[r²SCAN50] SiGe3O8 (P-4): volume = 15.8 Å³/atom
[DFT-r2SCAN] Ba2MgIn3 (Cm), +1.5% biaxial strain in the (001) plane (remark: without LO-TO splitting): highest zone-center phonon = 206 cm-1